Calculated properties

When unstrained ZnS (zincblende, F-43m) is measured, the band gap is 3.68 eV (300 K). At the HSE06@PBE level, zinc-blende ZnS in F-43m (-1% uniaxial strain along [111]) shows a calculated smallest direct gap of 3.374 eV.